DFT results

Mo2Ru5 (R-3m) by PET-OMat-S (machine-learned potential) => elastic constant C44 113.7 GPa, Poisson's ratio (Voigt–Reuss–Hill average) 0.298, longitudinal acoustic velocity (polycrystalline average) 6.227 km/s, transverse wave speed cT in a polycrystalline solid 3.340 km/s, Debye temperature from elastic constants 456.5 K
CoNi₃Cu₂Al₆ (P4mm) by PET-OMat-S (machine-learned potential) => elastic constant C44 100.6 GPa, Poisson's ratio (Voigt–Reuss–Hill average) 0.337
BaRhZn₂ (R3m) by PET-OMat-S (machine-learned potential) => elastic constant C44 7.97 GPa, Poisson's ratio (Voigt–Reuss–Hill average) 0.345, longitudinal acoustic velocity (polycrystalline average) 3.277 km/s, transverse wave speed cT in a polycrystalline solid 1.593 km/s, Debye temperature from elastic constants 183.2 K
HfNiAuAl (P-3m1) by MACE-MPA-0 (machine-learned potential) => elastic constant C44 66.79 GPa, Poisson's ratio (Voigt–Reuss–Hill average) 0.323, longitudinal acoustic velocity (polycrystalline average) 4.531 km/s, transverse wave speed cT in a polycrystalline solid 2.316 km/s, Debye temperature from elastic constants 303.9 K
BaCaAu₂As₂ (P3̄m1) by MACE-MPA-0 (machine-learned potential) => elastic constant C44 24.54 GPa, Poisson's ratio (Voigt–Reuss–Hill average) 0.262, longitudinal acoustic velocity (polycrystalline average) 3.341 km/s, transverse wave speed cT in a polycrystalline solid 1.897 km/s, Debye temperature from elastic constants 213.7 K
MgZn₂Al₂ (I4/mmm) by PET-MAD-S 1.6 (machine-learned potential) => elastic constant C44 29.72 GPa, Poisson's ratio (Voigt–Reuss–Hill average) 0.335
AsSeCl (P3m1) by PBEsol+D3 => elastic constant C44 19.84 GPa, Poisson's ratio (Voigt–Reuss–Hill average) 0.260
Rb₄HfTe₄ (I4̄2m) by PET-MAD-S 1.6 (machine-learned potential) => elastic constant C44 3.68 GPa, Poisson's ratio (Voigt–Reuss–Hill average) 0.307, longitudinal acoustic velocity (polycrystalline average) 2.315 km/s, transverse wave speed cT in a polycrystalline solid 1.222 km/s, Debye temperature from elastic constants 113.9 K
La₂Sc₂BiSb (I4mm) by PET-OMat-S (machine-learned potential) => elastic constant C44 21.02 GPa, Poisson's ratio (Voigt–Reuss–Hill average) 0.309, longitudinal acoustic velocity (polycrystalline average) 3.758 km/s, transverse wave speed cT in a polycrystalline solid 1.978 km/s, Debye temperature from elastic constants 212.9 K
Sc2SnO2 (I4/mmm) by MACE-MPA-0 (machine-learned potential) => elastic constant C44 12.47 GPa, Poisson's ratio (Voigt–Reuss–Hill average) 0.291
ZrMo₆P₄ (P6̄m2) by SevenNet-l3i5 (machine-learned potential) => elastic constant C44 100.3 GPa, maximum zone-centre vibrational frequency of the computational cell 338.4 cm-1, Poisson's ratio (Voigt–Reuss–Hill average) 0.359, longitudinal acoustic velocity (polycrystalline average) 6.256 km/s, transverse wave speed cT in a polycrystalline solid 2.931 km/s, Debye temperature from elastic constants 397.3 K
CsCaHF2 (P4/mmm) by DFT-LDA => elastic constant C44 23.52 GPa, Poisson's ratio (Voigt–Reuss–Hill average) 0.242, longitudinal acoustic velocity (polycrystalline average) 4.702 km/s, transverse wave speed cT in a polycrystalline solid 2.743 km/s, Debye temperature from elastic constants 350.2 K
AgCu₂Al₄ (I4mm) by EAM (force field) => elastic constant C44 49.26 GPa, Poisson's ratio (Voigt–Reuss–Hill average) 0.347, longitudinal acoustic velocity (polycrystalline average) 5.428 km/s, transverse wave speed cT in a polycrystalline solid 2.626 km/s, Debye temperature from elastic constants 352.8 K
NbNi4Al5 (P4/mmm) by MACE-MPA-0 (machine-learned potential) => elastic constant C44 124.0 GPa, Poisson's ratio (Voigt–Reuss–Hill average) 0.305, longitudinal acoustic velocity (polycrystalline average) 6.799 km/s, transverse wave speed cT in a polycrystalline solid 3.602 km/s, Debye temperature from elastic constants 511.1 K
CoAuSn₄ (P4/mmm) by MACE-MPA-0 (machine-learned potential) => elastic constant C44 14.45 GPa, Poisson's ratio (Voigt–Reuss–Hill average) 0.370, longitudinal acoustic velocity (polycrystalline average) 3.491 km/s, transverse wave speed cT in a polycrystalline solid 1.587 km/s, Debye temperature from elastic constants 187.4 K
MgCuSb (P6₃mc) by PET-OMat-S (machine-learned potential) => elastic constant C44 21.40 GPa, Poisson's ratio (Voigt–Reuss–Hill average) 0.343, longitudinal acoustic velocity (polycrystalline average) 4.011 km/s, transverse wave speed cT in a polycrystalline solid 1.961 km/s, Debye temperature from elastic constants 241.7 K
NiSnSb₂ (P3m1) by SevenNet-0 (machine-learned potential) (remark: doubtful: it relaxed to a cell whose proportions differ from the given one's by over 8%) => elastic constant C44 2.76 GPa, Poisson's ratio (Voigt–Reuss–Hill average) 0.445, longitudinal acoustic velocity (polycrystalline average) 3.082 km/s, transverse wave speed cT in a polycrystalline solid 0.975 km/s, Debye temperature from elastic constants 107.9 K
CaIn₂Ir₄Sn₄ (I4̄2m) by SevenNet-l3i5 (machine-learned potential) => elastic constant C44 32.62 GPa, Poisson's ratio (Voigt–Reuss–Hill average) 0.366, longitudinal acoustic velocity (polycrystalline average) 3.710 km/s, transverse wave speed cT in a polycrystalline solid 1.707 km/s, Debye temperature from elastic constants 203.5 K
Ti2ZnSn (I4/mmm) by MACE-MPA-0 (machine-learned potential) => elastic constant C44 95.23 GPa, Poisson's ratio (Voigt–Reuss–Hill average) 0.279, longitudinal acoustic velocity (polycrystalline average) 5.341 km/s, transverse wave speed cT in a polycrystalline solid 2.955 km/s, Debye temperature from elastic constants 379.7 K
YNi₂In (R3̄m) by MACE-MPA-0 (machine-learned potential) => elastic constant C44 36.28 GPa, Poisson's ratio (Voigt–Reuss–Hill average) 0.286, longitudinal acoustic velocity (polycrystalline average) 3.762 km/s, transverse wave speed cT in a polycrystalline solid 2.059 km/s, Debye temperature from elastic constants 260.3 K
YbHBr (P4/nmm) by HSE06 hybrid DFT => elastic constant C44 4.72 GPa, Poisson's ratio (Voigt–Reuss–Hill average) 0.177, longitudinal acoustic velocity (polycrystalline average) 2.066 km/s, transverse wave speed cT in a polycrystalline solid 1.294 km/s, Debye temperature from elastic constants 152.5 K
CuGa₂PS₂ (I4̄m2) by HSE06 hybrid DFT => elastic constant C44 54.17 GPa, Poisson's ratio (Voigt–Reuss–Hill average) 0.278, longitudinal acoustic velocity (polycrystalline average) 5.702 km/s, transverse wave speed cT in a polycrystalline solid 3.162 km/s, Debye temperature from elastic constants 389.9 K
PtCuGa₄ (P4/mmm) by SevenNet-l3i5 (machine-learned potential) => elastic constant C44 11.61 GPa, Poisson's ratio (Voigt–Reuss–Hill average) 0.444, longitudinal acoustic velocity (polycrystalline average) 3.233 km/s, transverse wave speed cT in a polycrystalline solid 1.027 km/s, Debye temperature from elastic constants 134.5 K
Ta3W3Si2Ge (P-62m) by PET-OMat-S (machine-learned potential) => elastic constant C44 131.7 GPa, maximum zone-centre vibrational frequency of the computational cell 380.1 cm-1, energy of mixing ΔE_mix (reference states: TaWSi and TaWGe, both in space group P6̄2m) 51.93 meV per atom, Poisson's ratio (Voigt–Reuss–Hill average) 0.297, longitudinal acoustic velocity (polycrystalline average) 5.105 km/s, transverse wave speed cT in a polycrystalline solid 2.744 km/s
Ir₄Ru₅ (I4/mmm) by PET-OMat-S (machine-learned potential) => elastic constant C44 261.5 GPa, maximum zone-centre vibrational frequency of the computational cell 227.8 cm-1, Poisson's ratio (Voigt–Reuss–Hill average) 0.229, longitudinal acoustic velocity (polycrystalline average) 5.982 km/s, transverse wave speed cT in a polycrystalline solid 3.547 km/s, Debye temperature from elastic constants 484.2 K
CoPd₂Ni₅ (R3m) by MACE-MPA-0 (machine-learned potential) => elastic constant C44 81.89 GPa, Poisson's ratio (Voigt–Reuss–Hill average) 0.307
MnFeCoNi (P3m1) by PET-OMat-S (machine-learned potential) => elastic constant C44 96.63 GPa, Poisson's ratio (Voigt–Reuss–Hill average) 0.185, longitudinal acoustic velocity (polycrystalline average) 5.818 km/s, transverse wave speed cT in a polycrystalline solid 3.616 km/s, Debye temperature from elastic constants 542.4 K [measured: MnFeCoNi (Fm-3m): Poisson's ratio 0.22 (polycrystal)]
ordered GeTe₀.₂₅Se₀.₇₅ (R3̄m) by rVV10 => elastic constant C44 11.76 GPa, maximum zone-centre vibrational frequency of the computational cell 227.0 cm-1, energy of mixing ΔE_mix (reference states: GeTe and GeSe, both in space group R3̄m) 5.482 meV per atom, Poisson's ratio (Voigt–Reuss–Hill average) 0.248
SrCo₂Ga₂ (P4/nmm) by MACE-MPA-0 (machine-learned potential) => elastic constant C44 34.10 GPa, Poisson's ratio (Voigt–Reuss–Hill average) 0.323, longitudinal acoustic velocity (polycrystalline average) 4.061 km/s, transverse wave speed cT in a polycrystalline solid 2.078 km/s, Debye temperature from elastic constants 265.4 K
HgZnS2 (I-42d) by Stillinger-Weber (force field) => elastic constant C44 27.31 GPa, Poisson's ratio (Voigt–Reuss–Hill average) 0.360, longitudinal acoustic velocity (polycrystalline average) 4.148 km/s, transverse wave speed cT in a polycrystalline solid 1.939 km/s, Debye temperature from elastic constants 230.8 K
Mg₂Sc₃Hf (P4/mmm) by PET-MAD-S 1.6 (machine-learned potential) => elastic constant C44 47.42 GPa, Poisson's ratio (Voigt–Reuss–Hill average) 0.298, longitudinal acoustic velocity (polycrystalline average) 4.512 km/s, transverse wave speed cT in a polycrystalline solid 2.421 km/s, Debye temperature from elastic constants 280.5 K
VW₂Pd₁₂ (I4/m) by PET-OMat-S (machine-learned potential) => elastic constant C44 109.2 GPa, maximum zone-centre vibrational frequency of the computational cell 215.0 cm-1, energy of mixing ΔE_mix (reference states: VPd₄ and WPd₄, both in space group I4/m) 2.062 meV per atom, Poisson's ratio (Voigt–Reuss–Hill average) 0.331, longitudinal acoustic velocity (polycrystalline average) 4.791 km/s, transverse wave speed cT in a polycrystalline solid 2.407 km/s